First-principles data

When TaB2 (hexagonal, P6/mmm) is measured, the formation enthalpy is -209.2 kJ/mol (298 K). Within HSE, tantalum diboride (I4₁/amd) (remark: doubtful: it includes the strain energy of another functional's geometry) is found to have a formation enthalpy of -0.71 eV atom⁻¹.
Mn₃Rh₂Se₈ (C2/m) was studied in GGA-PBEsol (remark: not the ground state), where its density of states N(E) averaged over approximately E_F ± 0.4 eV equals 0.481 states/eV per atom, its spin polarization P close to the Fermi level equals -12.22 % and its highest spin moment of any atom equals 4.112 Bohr magnetons.
Within r²SCAN, the neutral point defect Y_In (site 1 of 3) in YSc₂In₃N₆ (Pmm2) (24-atom cell) is found to have an average outward displacement of the defect's nearest neighbors of 0.021 Å and a largest host-atom relaxation distance of 0.049 Å.
a (110)-oriented Sr₃Au₂Sn surface (P4/mmm) (8.0 Å film) was studied in HSE, where its work function equals 2.71 eV.
a (101)-oriented Sr₆Sb₃O₂ surface (I4/mmm) (9.7 Å film) was studied in AM05 (remark: doubtful), where its work function equals 2.49 eV.
Within r²SCAN, the point defect Zn_Al (site 3 of 3) in Cu₄Al₃ (R3m) (16.7% Zn) is found to have a density of states N(E) averaged over approximately E_F ± 0.4 eV of 0.268 states/eV per atom.
Within AM05, the point defect Ge_Sn in MgPbSnS₃ (P3m1) (1 in 4) is found to have a calculated largest energy gap near the Fermi level of 0.269 eV and a calculated E_gap (HOMO-LUMO) of 0.269 eV.
Within vdW-DF3-opt2, a (001)-oriented Rh₈Ni surface (I4/mmm) (7.5 Å film) is found to have a work function of 5.38 eV.
WMoC (Pca21) was studied in BLYP (remark: doubtful: it includes the strain energy of another functional's geometry), where its formation enthalpy equals -0.10 eV atom⁻¹.
The neutral point defect V_Pd (site 1 of 2) in Nb₁₂Pd₃In (Pmmm) (32-atom cell) was studied in rev-vdW-DF2, where its density of states N(E) averaged over approximately E_F ± 0.4 eV equals 1.117 states/eV per atom.
The neutral point defect Ti_Al (next to 3 Al, 2 Mo and 7 Ti) in Ti₄MoAl₃ (Cm) (32-atom cell, from the pure elements) was studied in GGA-PBEsol, where its energy of formation equals 0.70 eV.
Within optB88-vdW, a (100)-oriented ZrTaSi surface (P4/nmm) (3.8 Å film) is found to have a density of states N(E) averaged over approximately E_F ± 0.2 eV of 1.147 states/eV per atom.
The neutral point defect Cr_Ti in Ti₂Cr₂CN₃ (R3̄m) (32-atom cell) was studied in HSE, where its density of states N(E) averaged over approximately E_F ± 0.4 eV equals 0.260 states/eV per atom, its spin polarization P close to the Fermi level equals 23.97 %, its net μ_spin per cell equals 22.96 Bohr magnetons and its highest spin moment of any atom equals 2.585 Bohr magnetons.
Ca2MoO5 (C2) was studied in MGGAC (remark: doubtful), where its directionally averaged hole effective mass (harmonic mean) equals 2.474 mₑ.
The point defect S_N in Ti₃CAsN (P3̄m1) (1 in 8) was studied in rev-vdW-DF2, where its density of states N(E) averaged over approximately E_F ± 0.4 eV equals 0.431 states/eV per atom.
NiCu₂ (P3̄m1) was studied in EAM (force field), where its volume per atom equals 11.6 Å^3/atom.
Within vdW-DF2, a thin (100)-oriented layer of CaAuZn₃ (about 8 Å thick, with Pt for the outermost Au) (remark: doubtful) is found to have a density of states N(E) averaged over approximately E_F ± 0.2 eV of 0.348 states/eV per atom.
a (101̄0)-oriented ScPt₃Al₂ surface (P6₃/mmc) (3.7 Å film) was studied in r²SCAN, where its mean nearest-neighbor separation equals 2.486 Å, its vertical distance between the film's topmost and bottommost nuclei equals 2.256 Å and its minimum atomic pair distance r_min equals 2.411 Å.
Within r²SCAN, the neutral point defect V_H (site 1 of 4) in AgC₂N₂H₄S (P1̄) (60-atom cell) is found to have a net μ_spin per cell of 1 Bohr magnetons and a highest spin moment of any atom of 0.221 Bohr magnetons.
The neutral point defect V_Zn (site 2 of 2) in Cd₅Zn₂S₇ (Cm) (28-atom cell) was studied in DFT-LDA (remark: doubtful: the moment doesn't fit the electron count, so bands are partly filled on this k-mesh), where its net μ_spin per cell equals 0.828 Bohr magnetons and its highest spin moment of any atom equals 0.313 Bohr magnetons.
Within r2SCAN+D3(BJ), the (110) surface of MnP-type IrSi (Pnma) (8.4 Å film) (remark: doubtful: it includes the strain energy of another functional's geometry) is found to have a specific surface energy of 2.65 J m-2.
Within SOGGA, Ga substituting for Zn (next to 1 S and 3 Te) in CdZn3S2Te2 (R3m) (1 in 12) is found to have a calculated E_gap (HOMO-LUMO) of 0.000 eV.
The (100) surface of AgTaO3 (P4/mbm) (5.5 Å film) was studied in r²SCAN, where its specific surface energy equals 0.96 J m-2.
The point defect Nb_Sc in Sc₂Ir₆B (Fm3̄m) (1 in 8) was studied in r2SCAN+SOC, where its density of states N(E) averaged over approximately E_F ± 0.4 eV equals 0.415 states/eV per atom.